DFT results

Sc2CoIn (P4/mmm), (001) surface by r²SCAN (remark: on the Sc side of (001), with the saddle 0.76 eV below the gas) => kinetic barrier to dissociative adsorption of H2O gas with the r2SCAN meta-GGA 0.00 eV
MgZrAg (P4/nmm), (001) surface by r²SCAN (remark: on (001), with the saddle 0.18 eV below the gas) => kinetic barrier to dissociative adsorption of H2O gas with the r2SCAN meta-GGA 0.00 eV